Calculated properties

[GFN1-xTB (tight binding)] HfGeSi4N8 (space group I-4), +0.5% uniaxial strain along [001]: computed band gap = 2.2 eV
[PBE] RhMn3N (space group Pm-3m, No. 221) (remark: doubtful): computed band gap = 0.0 eV
[HSE06@PBE] cubic perovskite ZrSrO3: computed band gap = 5.2 eV
[PBEsol0] ordered AlAs0.5Sb0.5 (space group P3m1, No. 156), uniaxially strained by +2% along [1-100]: computed band gap = 1.6 eV